DFT results

| Compound | Space group | Case | Theory | Remark | Result |
|---|---|---|---|---|---|
| Y-Pt-Cu compound Y₆Pt₇Cu | No. 148 | interstitial He atom | r²SCAN | in a cell of 14 atoms | He binding energy (one added atom) -1.68 eV; ΔV_rel(He_i) 7.2 Å³ |
| calcium palladium oxide Ca₂Pd₃O₈ | No. 12 | interstitial He atom | r²SCAN | in a cell of 13 atoms | He binding energy (one added atom) -0.54 eV; ΔV_rel(He_i) 2.8 Å³ |
| platinum zinc aluminum silicide Pt₂ZnAl₂Si | No. 115 | interstitial He atom | r²SCAN | - | He binding energy (one added atom) -1.29 eV; ΔV_rel(He_i) 3.0 Å³; total magnetic moment of the cell with one extra He atom relative to the pristine cell 0.00 μB |
| Bi2 Ca1 N5 Sr1 Zr10 | No. 115 | interstitial He atom | r²SCAN | - | He binding energy (one added atom) -0.67 eV; ΔV_rel(He_i) 5.0 Å³; total magnetic moment of the cell with one extra He atom relative to the pristine cell 0.00 μB |
| Hf2 Os2 Rh5 Sb5 Ta4 Te2 | No. 5 | interstitial He atom | r²SCAN | in a cell of 20 atoms | He binding energy (one added atom) -0.56 eV; ΔV_rel(He_i) 2.4 Å³ |
| Hf2 Ir2 Rh5 Sb7 Ta4 | No. 5 | interstitial He atom | r²SCAN | in a cell of 20 atoms | He binding energy (one added atom) -0.62 eV; ΔV_rel(He_i) 2.3 Å³ |
| Ge2 S6 Ta9 | No. 189 | interstitial He atom | r²SCAN | - | He binding energy (one added atom) -0.06 eV; ΔV_rel(He_i) 1.2 Å³; total magnetic moment of the cell with one extra He atom relative to the pristine cell 0.00 μB |
| chromium titanium oxide CrTiO₅ | No. 9 | interstitial He atom | r²SCAN | - | He binding energy (one added atom) -0.43 eV; ΔV_rel(He_i) 10.6 Å³; total magnetic moment of the cell with one extra He atom relative to the pristine cell 0.00 μB |
| quartz (SiO₂) | No. 154 | interstitial He atom | r²SCAN | - | He binding energy (one added atom) -0.43 eV; ΔV_rel(He_i) 7.0 Å³; total magnetic moment of the cell with one extra He atom relative to the pristine cell 0.00 μB |
| C1 Si1 Th3 | No. 63 | interstitial He atom | GGA-PBEsol | - | He binding energy (one added atom) -1.67 eV; ΔV_rel(He_i) 3.8 Å³; total magnetic moment of the cell with one extra He atom relative to the pristine cell 0.00 μB |
| lutetium tantalum carbide Lu₆Ta₃C₈ | No. 162 | interstitial He atom | r²SCAN | in a cell of 17 atoms | He binding energy (one added atom) -1.06 eV; ΔV_rel(He_i) 2.9 Å³ |
| yttrium aluminum carbide YAl₃C₃ | No. 162 | interstitial He atom | r²SCAN | - | He binding energy (one added atom) -0.56 eV; ΔV_rel(He_i) 1.7 Å³; total magnetic moment of the cell with one extra He atom relative to the pristine cell 0.00 μB |